Fe<sub>7</sub>Ga<sub>4</sub>Al<sub>20</sub> (1 1 0) [Pm-3], NM calculation; DFT (r2SCAN) (remark: may be polar); surface formation energy 1.7 J m⁻²
B6O7N5H11 [P21], (10-1) surface; r²SCAN+rVV10; surface formation energy 0.5 J m⁻²
NaCa<sub>3</sub>Gd<sub>4</sub>Ti<sub>3</sub>Ta<sub>4</sub>NbO<sub>28</sub> (1 0 0) [P1]; DFT (r2SCAN); surface formation energy 1.3 J m⁻²
Ca2ZrTiSi2O10 [P-1], (110) surface; DFT (r2SCAN); surface formation energy 0.8 J m⁻²
CoNi<sub>5</sub>Si<sub>2</sub> (1 1 0) [P4/mmm]; DFT (r2SCAN); surface formation energy 2.5 J m⁻²
Nb<sub>6</sub>Si<sub>5</sub> (1 0 1) [Ibam]; DFT (r2SCAN); surface formation energy 2.1 J m⁻²
Sr<sub>2</sub>Tl (10-10) [P-62m]; DFT (r2SCAN); surface formation energy 0.5 J m⁻²
B<sub>2</sub>O<sub>3</sub>NH<sub>3</sub> (0 0 1) [P2<sub>1</sub>]; r²SCAN+rVV10; surface formation energy 0.2 J m⁻²
hydrogen bromide (HBr) [Pnma], (1 1 1)-oriented surface; r²SCAN+D4; surface formation energy 0.1 J m⁻²
(C2H6)(CH4)(HCl)2(PBrF2) [P1], (110) surface; r²SCAN+rVV10 (remark: perhaps lowered by a distortion); surface formation energy 0.1 J m⁻²
dicopper trioxide (Cu<sub>2</sub>O<sub>3</sub>) [Fdd2], (0 1 1)-oriented surface; r²SCAN+U; surface formation energy 0.9 J m⁻²
Cs<sub>4</sub>Cd<sub>2</sub>GeSiTe<sub>8</sub> (0 0 1) [Cc]; r²SCAN+rVV10; surface formation energy 0.2 J m⁻²
InGaS2 [Pnma], (001) surface; r²SCAN+rVV10; surface formation energy 0.7 J m⁻²
TaTc (1 1 0) [Pm-3m]; DFT (r2SCAN); surface formation energy 3.2 J m⁻²
NiSn (21-30) [P6<sub>3</sub>/mmc], NM calculation; DFT (r2SCAN); surface formation energy 1.4 J m⁻²
half-Heusler yttrium palladium bismuthide (1 0 0); DFT (r2SCAN); surface formation energy 1.0 J m⁻²
PbBi<sub>6</sub>O<sub>12</sub> (0 0 1) [P-1]; DFT (r2SCAN); surface formation energy 0.3 J m⁻²
K<sub>2</sub>LiAgTeSe (1 0 2) [P4/nmm]; DFT (r2SCAN); surface formation energy 0.3 J m⁻²
TiW3 [Immm], (013) surface; DFT (r2SCAN); surface formation energy 3.4 J m⁻²
MgRhGa (01-12) [P-3m1]; DFT (r2SCAN); surface formation energy 1.0 J m⁻²
Sr2CdIrO6 [P21/c], (011) surface; DFT (r2SCAN); surface formation energy 1.0 J m⁻²
HgGa<sub>2</sub>GeAs<sub>4</sub> (0 0 1) [I-4]; DFT (r2SCAN); surface formation energy 0.7 J m⁻²
Ru<sub>3</sub>Ge<sub>4</sub>As<sub>3</sub> (3 3 2) [Im-3m]; DFT (r2SCAN); surface formation energy 1.2 J m⁻²
Hg<sub>2</sub>PoSe (1 1 0) [Cmmm]; r²SCAN+rVV10; surface formation energy 0.1 J m⁻²